Simulation summary

Within LAK on r2SCAN geometries, an O atom (bonded to 2 In, 1 Ga and 1 Zn at 1.89 to 2.43 Å) in amorphous indium gallium zinc oxide with an atomic ratio of In:Ga:Zn = 2:1:1 (quenched, defect-free, sample ID 8) (remark: such values missed their lab check; a learned potential made the glass) is found to have a ¹⁷O QCC (C_Q) of -2.78 MHz.
An O atom (bonded to 2 In and 2 Zn at 2.00 to 2.20 Å) in amorphous oxide of In and Zn in the atomic ratio 1:2 (quenched, defect-free, sample ID 7) was studied in LAK on r2SCAN geometries (remark: such values missed their lab check; a learned potential made the glass), where its ¹⁷O QCC (C_Q) equals -2.52 MHz.
Within LAK on r2SCAN geometries, an O atom (bonded to 2 Ga and 2 Zn; 2.77 Å from the defect) at an O vacancy (charge 0; the missing O was bonded to 2 Ga and 1 Zn; nearest metals Ga at 1.6 Å, Ga at 1.9 Å, Zn at 2.6 Å, Ga at 3.0 Å and Ga at 3.1 Å) in amorphous In-Ga-Zn oxide (In:Ga:Zn = 1:2:1) (remark: such values missed their lab check; a learned potential made the glass) is found to have a ¹⁷O QCC (C_Q) of 1.67 MHz.
An O atom (bonded to 3 In; 3.37 Å from the defect) at interstitial H (charge -1; as a hydroxyl; nearest metals Ga at 2.3 Å, In at 2.6 Å, In at 2.8 Å, Ga at 3.0 Å and In at 3.3 Å) in amorphous In-Ga oxide (In:Ga = 3:1) was studied in LAK on r2SCAN geometries (remark: such values missed their lab check; a learned potential made the glass; the structure isn't a minimum in HSE06; it may ionize in a larger cell; metals trap two of the electrons, and in HSE06 such forms are almost never as stable as charge +1; includes a lasting rearrangement of the glass), where its ¹⁷O QCC (C_Q) equals 3.82 MHz.